We ran rev-vdW-DF2 on a sheet of Ga2Se2Te in R-3m (2 layers) and found that its work function is 5.50 eV.